Computed values

thiospinel CoRh2S4 in Fd-3m by r2SCAN => mean atomic spin moment of cobalt including its induced spin density 2.68 μ_B